Computed values

Crystal; System; Theory; Remark; Computed band centre of the majority-spin Mn d impurity band in the band gap above the VBM [eV]; Computed E_min(Mn d, majority spin, gap) − E_VBM [eV]; Computed upper edge of the majority-spin manganese d level in the band gap above the valence-band maximum [eV]; Occupancy of the majority-spin Mn d-like gap state [%]; Share on Mn of the majority-spin Mn d level in the gap [%]
SiGe (F-43m) with Mn replacing 3.12% of the Ge atoms (7.3×10²⁰ cm⁻³); long-range-ordered alloy, regularly spaced neutral dopants, constrained to the pristine r2SCAN cell, no SO coupling; r2SCAN; "not checked against measurements; its carriers are neither clearly free nor bound; the valence band edge is ill-defined"; 0.020; -0.23; 0.39; 72; 28
Si3Ge (space group P-4m2) in which Mn replaces 6.25% of the Ge atoms (7.5×10²⁰ cm⁻³); long-range-ordered alloy, regularly spaced neutral dopants, constrained to the pristine r2SCAN cell, no SO coupling; r2SCAN; "not checked against measurements; the valence band edge is ill-defined"; 0.38; 0.18; 0.70; 3.0; 28